Gd2GeO5 (P2_1/c)
functional: hybrid DFT (HSE06)
computed band gap: 5.6 eV

TiTaB2 (Pmc2_1)
functional: DFT (PBEsol)
computed band gap: 0.0 eV

CuMo2O7 (C2)
functional: hybrid DFT (HSE06)
computed band gap: 2.6 eV

InSb2S4Cl (C2/m)
functional: r²SCAN+rVV10
computed band gap: 1.5 eV

Ag2HgGeTe4 (I-4)
functional: hybrid DFT (HSE06)
computed band gap: 0.6 eV

ScGeTe (P4/nmm)
functional: DFT (r2SCAN)
computed band gap: 0.0 eV

K2CuO2 (Immm)
functional: r²SCAN+U
computed band gap: 1.7 eV

InAlF6 (P312)
functional: DD-r²SCANH with spin-orbit coupling
computed band gap: 11.2 eV

Li5Ga7Al3Sn5Sb5 (Pmm2)
functional: r²SCAN+rVV10
computed band gap: 0.0 eV

BeHg6 (R-3)
functional: DFT (r2SCAN)
computed band gap: 0.0 eV

NbWGeSi3 (P4mm)
functional: DFT (r2SCAN)
computed band gap: 0.0 eV

glaserite-type K3HoV2O8
functional: hybrid DFT (HSE06)
remark: 4f levels left out
computed band gap: 5.0 eV

Cs2Li2HfO4 (P4_2/mcm)
functional: hybrid DFT (HSE06)
computed band gap: 5.4 eV

MgSiTe5 (I-4)
functional: hybrid DFT (HSE06)
computed band gap: 1.7 eV

AgCuCdSiTe4 (I-4)
functional: HSE06 with spin-orbit coupling
computed band gap: 0.9 eV

SiS (Cmc2_1)
functional: hybrid DFT (HSE06)
computed band gap: 0.8 eV

LiLa3Ti2O9 (P2_1/c)
functional: hybrid DFT (HSE06)
computed band gap: 4.8 eV

IOCl (R-3)
functional: HSE06+D3
computed band gap: 2.8 eV

LaIrTe (Pnma)
functional: DFT (r2SCAN)
computed band gap: 0.0 eV

CsNaFe4As4 (P4/mmm)
functional: DFT (r2SCAN)
computed band gap: 0.0 eV

Ag3PSe4 (I-42m)
functional: r²SCAN+rVV10
computed band gap: 0.6 eV

Li3TlF6 (P31c)
functional: hybrid DFT (HSE06)
computed band gap: 5.2 eV

Pb4Hf3TiO12 (Pc)
functional: DD-r²SCANH with spin-orbit coupling
computed band gap: 4.2 eV

TlLa2I2 (P-3m1)
functional: r²SCAN+rVV10
computed band gap: 0.0 eV